{"compound": "Ca1 Se3 Sn1", "space_group": "R-3, #148", "method": "r2SCAN+rVV10 shifted to the HSE06 gap", "refractive index at 589 nm (across c)": 3.53, "refractive index at 589 nm (along c)": 3.59}
{"compound": "Ba3 F3 Se1", "space_group": "R-3, #148", "method": "r2SCAN+rVV10 shifted to the HSE06 gap", "refractive index at 589 nm (across c)": 1.90, "refractive index at 589 nm (along c)": 1.56}